Simulation summary

HSE06 hybrid DFT gives Y2CoF8(111) (C2/m) (top layer 2 F, then F, from the bulk band edges) an ionisation energy of 7.48 eV.
r2SCAN meta-GGA predicts that monazite-type yttrium(III) phosphate(011) (top layer O, then O and YP, from the bulk band edges) has an ionisation energy of 7.72 eV.